Formula; Space group; Functional; Remark; Result
FeYGe; P4/nmm, no. 129; r²SCAN; the magnetic order is undecided; "largest site-resolved magnetic moment 3.03 μ_B; magnetization 0.56 T; absolute spin polarisation at the Fermi level 70 %; energy by which FM order is favored over the best competing order 2 meV per magnetic atom"
SnIr2O7; P21/c; r2SCAN+rVV10; -; "largest site-resolved magnetic moment 0.72 μ_B; magnetization 0.00 T; energy by which FM order is favored over the best competing order -57 meV per magnetic atom"
Mg5Mo2O8; I4/mmm; r2SCAN+U; -; "largest site-resolved magnetic moment 1.69 μ_B; magnetization 0.00 T; energy by which FM order is favored over the best competing order -200 meV per magnetic atom"
Ta2MnMgSe6; P21/m, no. 11; r2SCAN+rVV10; -; "largest site-resolved magnetic moment 4.28 μ_B; magnetization 0.00 T; absolute spin polarisation at the Fermi level 0.00 %; energy by which FM order is favored over the best competing order -99 meV per magnetic atom"